First-principles data

HSE06 gives a Si atom (bonded to 1 H at 1.48 Å and 3 Si at 2.31 to 2.33 Å; bonded to the added H; 2.1 Å into the Si from the interface) at a Si vacancy with added 3 H (charge 0; spin moment 1 μB; 3.3 Å into the Si from the interface) in a stack of SiO2 on Si(001) (model 3) (remark: one small model of the interface) a ground-state intrinsic atomic orbital charge q_IAO of Si of -0.01 e.